compound; symmetry; case; method; remark; result
TiSi2; Cmcm; freestanding 2.93 nm thick membrane with (010) surface orientation, made, 21 atomic planes, both surfaces ending in Si 1.99 Å above the adjacent Ti plane as cut; PBEsol on rescaled r2SCAN geometries; this method missed its lab check on elements' work functions; workfunction ϕ 5.18 eV
initially unpassivated rhodium (111) surface with fluorine adsorbed to an areal density of 24.1 atoms/nm²; -; 0.75 nm² slab cell; r2SCAN+rVV10; "a rebuilt layer, which a real surface needn't reach; r2SCAN+rVV10's magnetism here may be an artefact; this method missed its lab check on level shifts"; "vacuum level relative to the Fermi level 8.41 eV; change in work function from the unmodified surface 3.17 eV"